Nb2Au2Hg7Pb5S4 (P3m1) by r²SCAN (remark: the magnetic order is undecided) → total magnetic moment per atom 0.03 μB/atom
LiMg7Hg7MoSe8S8 (Pm) by r2SCAN+rVV10 → total magnetic moment per atom 0.00 μB/atom
NbHg2 (I4/mmm) by optB86b-vdW → total magnetic moment per atom 0.00 μB/atom
BaCuSi (P6_3/mmc) by r2SCAN+rVV10 → total magnetic moment per atom 0.00 μB/atom
Ru7Nb3O20 (P2_1/m) by r²SCAN (remark: the magnetic order is undecided) → total magnetic moment per atom 0.05 μB/atom
YFe2O5 (Pbam) by r2SCAN+U → total magnetic moment per atom 0.00 μB/atom
Bi6MgO4(PO4)4 (P-1) by HSE → total magnetic moment per atom 0.00 μB/atom
InSnI4 (Pm) by r²SCAN → total magnetic moment per atom 0.00 μB/atom
Ta2C (Cmce) by r²SCAN → total magnetic moment per atom 0.00 μB/atom
TaWAu (P4/mmm) by r²SCAN → total magnetic moment per atom 0.00 μB/atom
La15MoO16Se4S8 (Pmm2) by r2SCANh (remark: the magnetic order is undecided) → total magnetic moment per atom 0.07 μB/atom
BaY2ZnO5 (Pnma) by r2SCAN+rVV10 → total magnetic moment per atom 0.00 μB/atom
Rh2Ir2Si3As (P21/c) by r²SCAN → total magnetic moment per atom 0.00 μB/atom
NbMoAl6 (Cmmm) by r²SCAN → total magnetic moment per atom 0.00 μB/atom
α-SnS (Pnma) by r2SCAN+rVV10 → total magnetic moment per atom 0.00 μB/atom
Ag8Sb6O19 (I23) by r²SCAN → total magnetic moment per atom 0.00 μB/atom
CrAsO3 (Pnma) by r2SCAN+U → total magnetic moment per atom 0.00 μB/atom
HfTiO4 (P2_12_12) by r²SCAN → total magnetic moment per atom 0.00 μB/atom
Mg17Zn5Ga2Se24 (Pm) by r²SCAN → total magnetic moment per atom 0.00 μB/atom
Hf3Zr4Pd4 (P4/nmm) by GGA-PBEsol → total magnetic moment per atom 0.00 μB/atom
L10 PtZn (P4/mmm) by GGA-PBEsol → total magnetic moment per atom 0.00 μB/atom
Y7Sc4ReN12 (P3m1) by r2SCANh (remark: the magnetic order is undecided) → total magnetic moment per atom 0.08 μB/atom
Ag3BiCl6 (R-3) by HSE → total magnetic moment per atom 0.00 μB/atom
KNiMnSbO6 (P6_322) by r2SCAN+U (remark: the magnetic order is undecided) → total magnetic moment per atom 0.00 μB/atom